Simulation summary

Ga9Zn2Mg3 (space group Immm, orthorhombic)
functional: r²SCAN
shear modulus: 7.0 GPa
Young's modulus: 20.2 GPa
Poisson ratio: 0.45
density: 5.55 g/cm³
hydrostatic bulk modulus: 62.5 GPa
universal anisotropy index: 26

Ga2Au3La2 (space group Cmcm, orthorhombic)
functional: r²SCAN
volume: 22.7 Å³ per atom

In4Pt2Pd3 (space group C2/m, monoclinic)
functional: r²SCAN
states at the Fermi level: 0.28 per eV per atom

Pd2ScGe (space group Cmcm, orthorhombic)
functional: r²SCAN
electrons per atom (filled shells, Ge 4p): 3.0
band centre from the Fermi level (filled shells, Ge 4p): -3.84 eV

RhEuSr3O6 (space group R-3c, rhombohedral)
functional: r²SCAN shifted to the HSE06 gap
refractive index at 589 nm (across c): 2.08
refractive index at 589 nm (along c): 2.60

Ca6P3N (space group R-3)
functional: r²SCAN+rVV10
mean Bader basin volume (Ca): 15.6 Å³
mean Bader basin volume (P): 46.9 Å³
mean Bader basin volume (N): 24.1 Å³

ZnTiN2 (space group I-42d)
functional: r²SCAN
gap slope with pressure: -4.5 meV/GPa
computed gap slope with log volume: 0.78 eV
computed least direct gap slope with log volume: -0.01 eV
hydrostatic bulk modulus: 172 GPa

Bi4O4ICl3 (space group P4mm, tetragonal)
functional: r²SCAN+rVV10
field gradient Vzz (I): 3.94 ×10²¹ V/m²
field gradient's asymmetry (I): 0.00
quadrupole coupling size (I): 65.5 MHz
highest NQR line (I): 19.6 MHz